r2SCAN shifted to the HSE06 gap gives Cs1 F8 Hg2 Tl1 (P2/m) a static index of refraction (electronic only) of 1.63, an electronic part of the relative permittivity (ε_el) of 2.66, a real part of the complex refractive index at 589 nm of 1.66, a long-wavelength refractive-index anisotropy of 0.087, a Δn(589 nm) of 0.091 and an Abbe's number of 33.
r2SCAN+U shifted to the HSE06 gap predicts that Mn2 O24 P6 Sn1 Ti3 (R3) has a static index of refraction (electronic only) of 1.80, an electronic part of the relative permittivity (ε_el) of 3.24, a real part of the complex refractive index at 589 nm of 1.69, a long-wavelength refractive-index anisotropy of 0.169, a Δn(589 nm) of 0.189 and a direct absorption edge (α = 1 μm⁻¹) of 1.62 eV.
r2SCAN shifted to the HSE06 gap predicts that Au1 Gd3 O6 (P-1) has a static index of refraction (electronic only) of 2.15, an electronic part of the relative permittivity (ε_el) of 4.62, a real part of the complex refractive index at 589 nm of 2.21, a long-wavelength refractive-index anisotropy of 0.259, a Δn(589 nm) of 0.306 and an Abbe's number of 24.
r2SCAN+U+rVV10 shifted to the HSE06 gap gives TlSnVI6 (P312) a static index of refraction (electronic only) of 2.66, an electronic part of the relative permittivity (ε_el) of 7.07, a real part of the complex refractive index at 589 nm of 2.43, a long-wavelength refractive-index anisotropy of 0.165, a Δn(589 nm) of 0.015 and a direct absorption edge (α = 1 μm⁻¹) of 0.79 eV.
r2SCAN+rVV10 shifted to the HSE06 gap gives C8H11BF4N6O2 (P-1) a static index of refraction (electronic only) of 1.70, an electronic part of the relative permittivity (ε_el) of 2.89, a real part of the complex refractive index at 589 nm of 1.74, a long-wavelength refractive-index anisotropy of 0.453, a Δn(589 nm) of 0.511 and an Abbe's number of 23.
r2SCAN+rVV10 shifted to the HSE06 gap gives C32H28N4NiO8 (P-1) a static index of refraction (electronic only) of 1.74, an electronic part of the relative permittivity (ε_el) of 3.03, a real part of the complex refractive index at 589 nm of 1.78, a long-wavelength refractive-index anisotropy of 0.292, a Δn(589 nm) of 0.332 and an Abbe's number of 24.
r2SCAN+U shifted to the HSE06 gap predicts that F6 In1 V1 (R-3) has a static index of refraction (electronic only) of 1.50, an electronic part of the relative permittivity (ε_el) of 2.25, a real part of the complex refractive index at 589 nm of 1.51, a long-wavelength refractive-index anisotropy of 0.001, a Δn(589 nm) of 0.002 and an Abbe's number of 65.
r2SCAN+rVV10 shifted to the HSE06 gap predicts that Ba1 Se4 Tm2 (Pnma) has a static index of refraction (electronic only) of 2.48, an electronic part of the relative permittivity (ε_el) of 6.16, a real part of the complex refractive index at 589 nm of 2.65, a long-wavelength refractive-index anisotropy of 0.052, a Δn(589 nm) of 0.073 and a direct absorption edge (α = 1 μm⁻¹) of 2.97 eV.
r2SCAN+rVV10 shifted to the HSE06 gap gives Rb4 S12 Sr1 U3 (Im-3m) a static index of refraction (electronic only) of 2.85, an electronic part of the relative permittivity (ε_el) of 8.12, a real part of the complex refractive index at 589 nm of 2.16, a direct absorption edge (α = 1 μm⁻¹) of 1.36 eV, a calculated blueshift of the absorption onset from the bandgap of 0.03 eV and a direct absorption edge (α = 10 μm⁻¹) of 1.43 eV.
r2SCAN+rVV10 shifted to the HSE06 gap predicts that C6H6N4 (P21/c) has a static index of refraction (electronic only) of 1.79, an electronic part of the relative permittivity (ε_el) of 3.20, a real part of the complex refractive index at 589 nm of 1.83, a long-wavelength refractive-index anisotropy of 0.429, a Δn(589 nm) of 0.477 and an Abbe's number of 23.
r2SCAN shifted to the HSE06 gap predicts that Ca2 La1 O6 Pa1 (R3) has a static index of refraction (electronic only) of 1.90, an electronic part of the relative permittivity (ε_el) of 3.61, a real part of the complex refractive index at 589 nm of 1.93, a long-wavelength refractive-index anisotropy of 0.017, a Δn(589 nm) of 0.017 and an Abbe's number of 42.
r2SCAN shifted to the HSE06 gap predicts that As1 Eu1 I1 O2 (P21/m) has a static index of refraction (electronic only) of 2.11, an electronic part of the relative permittivity (ε_el) of 4.44, a real part of the complex refractive index at 589 nm of 2.29, a long-wavelength refractive-index anisotropy of 0.113, a Δn(589 nm) of 0.179 and a direct absorption edge (α = 1 μm⁻¹) of 2.33 eV.
r2SCAN shifted to the HSE06 gap gives Na4 O5 W1 (P-1) a static index of refraction (electronic only) of 1.86, an electronic part of the relative permittivity (ε_el) of 3.47, a real part of the complex refractive index at 589 nm of 1.91, a long-wavelength refractive-index anisotropy of 0.091, a Δn(589 nm) of 0.106 and an Abbe's number of 27.
r2SCAN+rVV10 shifted to the HSE06 gap predicts that Cs3 La2 S6 Sm1 (C2/m) has a static index of refraction (electronic only) of 2.15, an electronic part of the relative permittivity (ε_el) of 4.63, a real part of the complex refractive index at 589 nm of 2.25, a long-wavelength refractive-index anisotropy of 0.075, a Δn(589 nm) of 0.093 and an Abbe's number of 14.
r2SCAN+rVV10 shifted to the HSE06 gap predicts that Rb4HoTm3Se8 (R-3m) has a static index of refraction (electronic only) of 2.27, an electronic part of the relative permittivity (ε_el) of 5.14, a real part of the complex refractive index at 589 nm of 2.40, a long-wavelength refractive-index anisotropy of 0.098, a Δn(589 nm) of 0.135 and a direct absorption edge (α = 1 μm⁻¹) of 3.57 eV.
r2SCAN shifted to the HSE06 gap gives O4 Sb1 Ta1 (Pc) a static index of refraction (electronic only) of 2.24, an electronic part of the relative permittivity (ε_el) of 5.00, a real part of the complex refractive index at 589 nm of 2.32, a long-wavelength refractive-index anisotropy of 0.123, a Δn(589 nm) of 0.150 and an Abbe's number of 20. Experiment gives O4 Sb1 Ta1 (stibiotantalite, Pna21) a refractive index of 2.452 (at 589 nm, greatest principal value) and a size of the birefringence of 0.08 (single crystal, at 589 nm).
r2SCAN shifted to the HSE06 gap predicts that Ba3CaTi2O8 (P-3m1) has a static index of refraction (electronic only) of 1.91, an electronic part of the relative permittivity (ε_el) of 3.66, a real part of the complex refractive index at 589 nm of 1.95, a long-wavelength refractive-index anisotropy of 0.093, a Δn(589 nm) of 0.099 and an Abbe's number of 36.
r2SCAN+rVV10 shifted to the HSE06 gap gives Br2 I1 Li2 Rb1 (P21/m) a static index of refraction (electronic only) of 1.72, an electronic part of the relative permittivity (ε_el) of 2.95, a real part of the complex refractive index at 589 nm of 1.75, a long-wavelength refractive-index anisotropy of 0.004, a Δn(589 nm) of 0.004 and an Abbe's number of 33.
r2SCAN+rVV10 shifted to the HSE06 gap predicts that WMoTe2Se2 (P-6m2) has a static index of refraction (electronic only) of 3.74, an electronic part of the relative permittivity (ε_el) of 14.0, a real part of the complex refractive index at 589 nm of 4.18, a long-wavelength refractive-index anisotropy of 0.788, a Δn(589 nm) of 0.835 and a direct absorption edge (α = 1 μm⁻¹) of 1.61 eV.
r2SCAN shifted to the HSE06 gap predicts that As1 Ca1 Mn2 N1 (Cmcm) has a static index of refraction (electronic only) of 3.37, an electronic part of the relative permittivity (ε_el) of 11.4, a real part of the complex refractive index at 589 nm of 4.16, a long-wavelength refractive-index anisotropy of 0.358, a Δn(589 nm) of 0.119 and a direct absorption edge (α = 1 μm⁻¹) of 1.58 eV.
r2SCAN shifted to the HSE06 gap gives Fr2LiIr(CN)6 (Fm-3m) a static index of refraction (electronic only) of 1.73, an electronic part of the relative permittivity (ε_el) of 3.01, a real part of the complex refractive index at 589 nm of 1.76, an Abbe's number of 41, a direct absorption edge (α = 1 μm⁻¹) of 6.81 eV and a calculated blueshift of the absorption onset from the bandgap of 0.39 eV.
r2SCAN+U+rVV10 shifted to the HSE06 gap predicts that Br6 Mo1 Na2 (R-3) has a static index of refraction (electronic only) of 2.13, an electronic part of the relative permittivity (ε_el) of 4.52, a real part of the complex refractive index at 589 nm of 2.02, a long-wavelength refractive-index anisotropy of 0.046, a Δn(589 nm) of 0.144 and a direct absorption edge (α = 1 μm⁻¹) of 1.45 eV.
r2SCAN shifted to the HSE06 gap predicts that RbNa3Zn2Sn2 (Pm) has a static index of refraction (electronic only) of 3.85, an electronic part of the relative permittivity (ε_el) of 14.8, a real part of the complex refractive index at 589 nm of 4.07, a long-wavelength refractive-index anisotropy of 1.074, a Δn(589 nm) of 0.871 and a direct absorption edge (α = 1 μm⁻¹) of 0.53 eV.
r2SCAN shifted to the HSE06 gap gives Ba1 H2 (Pnma) a static index of refraction (electronic only) of 1.93, an electronic part of the relative permittivity (ε_el) of 3.73, a real part of the complex refractive index at 589 nm of 2.00, a long-wavelength refractive-index anisotropy of 0.030, a Δn(589 nm) of 0.041 and an Abbe's number of 19.
r2SCAN+rVV10 shifted to the HSE06 gap gives SnGeO3 (R-3) a static index of refraction (electronic only) of 2.08, an electronic part of the relative permittivity (ε_el) of 4.32, a real part of the complex refractive index at 589 nm of 2.17, a long-wavelength refractive-index anisotropy of 0.081, a Δn(589 nm) of 0.103 and an Abbe's number of 16.
r2SCAN+rVV10 shifted to the HSE06 gap predicts that Cs3 S6 Tm2 Y1 (C2/m) has a static index of refraction (electronic only) of 2.17, an electronic part of the relative permittivity (ε_el) of 4.72, a real part of the complex refractive index at 589 nm of 2.27, a long-wavelength refractive-index anisotropy of 0.046, a Δn(589 nm) of 0.058 and an Abbe's number of 16.
r2SCAN shifted to the HSE06 gap gives Eu1 K1 O9 P3 (P-6c2) a static index of refraction (electronic only) of 1.53, an electronic part of the relative permittivity (ε_el) of 2.34, a real part of the complex refractive index at 589 nm of 1.54, a long-wavelength refractive-index anisotropy of 0.029, a Δn(589 nm) of 0.032 and a direct absorption edge (α = 1 μm⁻¹) of 4.24 eV.
r2SCAN shifted to the HSE06 gap gives Pr2CuO4 (Cmce) a static index of refraction (electronic only) of 2.17, an electronic part of the relative permittivity (ε_el) of 4.73, a real part of the complex refractive index at 589 nm of 2.26, a long-wavelength refractive-index anisotropy of 0.213, a Δn(589 nm) of 0.295 and an Abbe's number of 17.
r2SCAN shifted to the HSE06 gap gives chalcopyrite CuFeS2 a static index of refraction (electronic only) of 3.46, an electronic part of the relative permittivity (ε_el) of 12.0, a real part of the complex refractive index at 589 nm of 5.04, a long-wavelength refractive-index anisotropy of 0.000, a Δn(589 nm) of 0.104 and a direct absorption edge (α = 1 μm⁻¹) of 1.71 eV.
r2SCAN+U shifted to the HSE06 gap gives H1 Mn2 O4 (Pmc21) a static index of refraction (electronic only) of 2.32, an electronic part of the relative permittivity (ε_el) of 5.39, a real part of the complex refractive index at 589 nm of 2.45, a long-wavelength refractive-index anisotropy of 0.216, a Δn(589 nm) of 0.238 and an Abbe's number of 13.
r2SCAN+U shifted to the HSE06 gap predicts that O5 P1 Sr1 V1 (C2/c) has a static index of refraction (electronic only) of 2.09, an electronic part of the relative permittivity (ε_el) of 4.37, a real part of the complex refractive index at 589 nm of 2.48, a long-wavelength refractive-index anisotropy of 0.971, a Δn(589 nm) of 1.787 and a direct absorption edge (α = 1 μm⁻¹) of 2.66 eV.
r2SCAN+U shifted to the HSE06 gap gives F24 Fe3 Pb8 (P-1) a static index of refraction (electronic only) of 1.81, an electronic part of the relative permittivity (ε_el) of 3.29, a real part of the complex refractive index at 589 nm of 1.85, a long-wavelength refractive-index anisotropy of 0.025, a Δn(589 nm) of 0.031 and a direct absorption edge (α = 1 μm⁻¹) of 3.35 eV.